## TlBa₂RuO₆ (C2/m, monoclinic)
r²SCAN results
effective mass of electrons at an angle of 14° to the crystallographic a axis: 0.32 m_0
electron effective mass me* along the b direction: 0.33 m_0
electron effective mass at 14° from the normal to the ab plane: 0.36 m_0

## C₂₁H₁₆O (P-1, triclinic)
r2SCAN+rVV10 results
effective mass mn* for electrons 27° away from [111]: 2.9 m_0
effective mass mn* for electrons 13° away from [11−1]: 6.1 m_0
effective mass mn* for electrons 15° away from [1−10]: 22 m_0

## K2Hf2S5 (C2/c)
r2SCAN+rVV10 results
electron effective mass me* along the b direction: 1.0 m_0
effective mass mn* for electrons 7° away from [10−1]: 1.3 m_0
me* along [101]: 2.8 m_0

## Rb3Y3SnS8 (R-3m)
r2SCAN+rVV10 results
electron mass m* in the basal (ab) plane: 0.28 m_0
electron effective mass along c: 1.5 m_0

## CdSbP (C2, monoclinic)
r2SCAN+rVV10 results
effective mass of electrons at an angle of 6° to the crystallographic a axis: 0.11 m_0
electron effective mass me* along the b direction: 0.46 m_0
electron effective mass at 6° from the normal to the ab plane: 0.79 m_0

## Cs4SmTb3Se8 (R-3m)
r2SCAN+rVV10 results
electron mass m* in the basal (ab) plane: 0.43 m_0
electron effective mass along c: 0.57 m_0

## Sr₂YGaTe₅ (Cmc2₁, orthorhombic)
r2SCAN+rVV10 results
me* along a: 0.14 m_0
electron effective mass along c: 0.25 m_0
electron effective mass me* along the b direction: 2.2 m_0

## Nd₂ScRhO₆ (P2₁/c, monoclinic)
r²SCAN results
electron effective mass at 4° from the normal to the ab plane: 0.80 m_0
effective mass of electrons at an angle of 4° to the crystallographic a axis: 1.5 m_0
electron effective mass me* along the b direction: 1.5 m_0

## Co₃Mn₂Cr₃O₁₆ (Cm, monoclinic)
r2SCAN+U results
electron effective mass me* along the b direction: 2.7 m_0
electron effective mass at 3° from the normal to the ab plane: 2.8 m_0
effective mass of electrons at an angle of 3° to the crystallographic a axis: 4.8 m_0

## Tl₂MgF₄ (I4/mmm, tetragonal)
r²SCAN results
electron mass m* in the basal (ab) plane: 0.39 m_0
electron effective mass along c: 0.70 m_0

## SrCuSbSe₃ (P2₁/m, monoclinic)
r2SCAN+rVV10 results
electron effective mass me* along the b direction: 0.14 m_0
effective mass of electrons at an angle of 5° to the crystallographic a axis: 0.37 m_0
electron effective mass at 5° from the normal to the ab plane: 5.2 m_0

## CaCr(PO4)2 (C2/m)
r2SCAN+U results
me* along a: 0.57 m_0
electron effective mass me* along the b direction: 5.1 m_0
electron effective mass perpendicular to the ab plane: 7.3 m_0

## AgGeNbO₅ (C2/c, monoclinic)
r²SCAN results
electron effective mass along c: 0.60 m_0
electron effective mass me* along the b direction: 2.0 m_0
me* (⊥ bc): 2.6 m_0

## AuAsO₄ (I-4, tetragonal)
r²SCAN results
electron mass m* in the basal (ab) plane: 3.0 m_0
electron effective mass along c: 6.0 m_0

## CsLaPo2 (R-3m)
r2SCAN+rVV10 results
electron mass m* in the basal (ab) plane: 0.51 m_0
electron effective mass along c: 0.64 m_0

## UHBr6 (P-1)
r2SCAN+rVV10 results
me* along a: 8.9 m_0

## CsLi₂P (Pmmn, orthorhombic)
r2SCAN+rVV10 results
electron effective mass me* along the b direction: 0.31 m_0
electron effective mass along c: 0.33 m_0
me* along a: 0.43 m_0

## RbMnW2O8 (C2/m)
r2SCAN+U results
electron effective mass me* along the b direction: 26 m_0
me* along a: 48 m_0

## BiGeF₅ (P1, triclinic)
r²SCAN results
effective mass mn* for electrons 23° away from [110]: 0.95 m_0
effective mass mn* for electrons 21° away from [1−11]: 1.2 m_0
effective mass mn* for electrons 12° away from [1−1−1]: 5.1 m_0

## BaLa₂CuO₅ (I4/mcm, tetragonal)
r²SCAN results
electron mass m* in the basal (ab) plane: 26 m_0
electron effective mass along c: 7.8 m_0

## KScW₂O₈ (C2/c, monoclinic)
r²SCAN results
effective mass mn* for electrons 2° away from [10−1]: 1.3 m_0
electron effective mass at 22° from the normal to the ab plane: 3.3 m_0
electron effective mass me* along the b direction: 18 m_0

## SrCu₂CdF₈ (I-4, tetragonal)
r²SCAN results
electron mass m* in the basal (ab) plane: 10 m_0

## NiGeF₄ (Pmn2₁, orthorhombic)
r2SCAN+U results
me* along a: 2.7 m_0
electron effective mass along c: 6.2 m_0

## Cs₃TlMn₂Br₈ (P-3m1, trigonal)
r2SCAN+U+rVV10 results
electron mass m* in the basal (ab) plane: 2.0 m_0
electron effective mass along c: 11 m_0

## Sr₃TeSe₂ (P-3m1, trigonal)
r2SCAN+rVV10 results
electron mass m* in the basal (ab) plane: 0.38 m_0
electron effective mass along c: 0.39 m_0

## BaCu₂GeSe₄ (P3₁21, trigonal)
r2SCAN+rVV10 results
electron mass m* in the basal (ab) plane: 0.14 m_0
electron effective mass along c: 0.17 m_0

## CuAlTeS (I2₁2₁2₁, orthorhombic)
r²SCAN results
electron effective mass along c: 0.26 m_0
me* along a: 0.27 m_0
electron effective mass me* along the b direction: 0.28 m_0

## K2PbNiO4 (C2)
r2SCAN+U results
electron effective mass me* along the b direction: 0.39 m_0
electron effective mass at 15° from the normal to the ab plane: 0.42 m_0
effective mass of electrons at an angle of 15° to the crystallographic a axis: 0.57 m_0

## Ba₂PoO₄ (I4/mmm, tetragonal)
r²SCAN results
electron mass m* in the basal (ab) plane: 0.11 m_0
electron effective mass along c: 0.57 m_0

## AsS₂ (C2, monoclinic)
r2SCAN+rVV10 results
electron effective mass at 10° from the normal to the ab plane: 0.89 m_0
electron effective mass me* along the b direction: 1.1 m_0
effective mass of electrons at an angle of 10° to the crystallographic a axis: 1.8 m_0

## Gd₂NCl₃ (Pbcn, orthorhombic)
r²SCAN results
electron effective mass along c: 8.7 m_0
electron effective mass me* along the b direction: 19 m_0

## Li₂HgInF₈ (I-4m2, tetragonal)
r²SCAN results
electron mass m* in the basal (ab) plane: 5.2 m_0